Calculated properties

Task: estimate the r2SCAN result for MnFe3B4 (Pmm2).
Answer: lattice constant a 2.926 Å, lattice constant b 2.935 Å and lattice constant c 7.625 Å

Q: What does r2SCAN give for Mn3CoSi (P213) (remark: doubtful)?
A: The lowest optical phonon at the zone centre (negative if imaginary) is 111.5 cm⁻¹.

Q: What does HSE06 give for an Al-for-Ni substitution (AlNi) in tetragonal NiCo2O4 (I41/amd) (1 in 4)?
A: The net spin moment of the cell is 5 μB, the largest spin moment on one atom is 1.696 μB, the density of states within about 0.4 eV of the Fermi level is 0.180 states/eV per atom and the spin polarisation near the Fermi level is -96.49 %.

Q: What does r2SCAN give for the orthorhombic MoCS (010) surface (Cmc21) (5.0 Å film)?
A: The work function is 4.64 eV.

Q: What does PBEsol give for the trigonal MgZn2P2 (11-20) surface (P-3m1) (9.8 Å film)?
A: The theoretical band gap is 0.56 eV.

Q: What does r2SCAN give for a P-for-N substitution (PN) (site 2 of 5) in orthorhombic Zr3Ti5N8 (F222) (1 in 16)?
A: The density of states within about 0.4 eV of the Fermi level is 0.419 states/eV per atom.

Q: What does r2SCAN+SOC give for the monoclinic Zr2Ti2N3 (001) surface (C2/m) (5.1 Å film)?
A: The work function is 3.73 eV.

Task: estimate the HSE06 result for the tetragonal BaMg2As2 (100) surface (I4/mmm) (8.6 Å film).
Answer: electron affinity 3.27 eV

Task: estimate the PBEsol result for the tetragonal BeTl2GeTe4 (001) surface (I-42m) (16.4 Å film).
Answer: electron affinity 4.65 eV

Q: What does rVV10 give for a 2D form of monoclinic Ga2SeS (Pm) (2 layers)?
A: The electron affinity is 4.43 eV.

Task: estimate the EAM (force field) result for orthorhombic Ti6CoCu5 (Cmm2).
Answer: volume 14.7 Å³ per atom

Task: estimate the r2SCAN result for a Sb-for-Ge substitution (SbGe) in trigonal TaGe2 (P3212) (1 in 18).
Answer: density of states within about 0.4 eV of the Fermi level 0.301 states/eV per atom

Q: What does PBEsol give for tetragonal Au4GaSnSb2 (I4/mmm)?
A: The volume is 21.8 Å³ per atom.

Q: What does PET-OMat-S (machine-learned potential) give for a neutral Pd monovacancy (VPd) in monoclinic Ba2Pd6BSb (C2/m) (30-atom cell, from the pure elements)?
A: The formation energy is 0.92 eV.

Task: estimate the r2SCAN+rVV10 result for a P-for-Te substitution (PTe) (site 1 of 2) in trigonal NbMo3Se6Te2 (P3m1) (1 in 8).
Answer: density of states within about 0.4 eV of the Fermi level 0.359 states/eV per atom

Task: estimate the r2SCAN result for a neutral Bi monovacancy (VBi) in monoclinic BiGaO3 (Cm) (30-atom cell, from the pure elements).
Answer: formation energy 6.26 eV

Task: estimate the LDA result for Mo6SnPb (Pm-3).
Answer: density of states within about 0.4 eV of the Fermi level 0.608 states/eV per atom

Task: estimate the PBEsol result for tetragonal Pt2CuGa (P4/mmm).
Answer: volume 13.8 Å³ per atom

Task: estimate the PBEsol result for the tetragonal Mg2Zr2Zn (001) surface (I4/mmm) (10.3 Å film).
Answer: surface energy 0.76 J/m²

Q: What does HSE06 give for the cubic Cs2KIrF6 (110) surface (Fm-3m) (9.6 Å film)?
A: The electron affinity is 1.60 eV.

Task: estimate the r2SCAN+SOC result for the (010) surface of Ba3Sr2Pd (Immm) (9.3 Å film).
Answer: work function 2.42 eV

Q: What does PBEsol give for the trigonal YSc2S3 (10-10) surface (P-3m1) (9.6 Å film)?
A: The surface energy is 1.35 J/m².

Task: estimate the HSE06 result for the orthorhombic CaPbO3 (100) surface (8.9 Å film).
Answer: theoretical band gap 1.82 eV

Q: What does PET-OMat-S (machine-learned potential) give for a Nb-for-As substitution (NbAs) in tetragonal TaAs (I41md) (1 in 18)?
A: The substitution energy is 3.74 eV.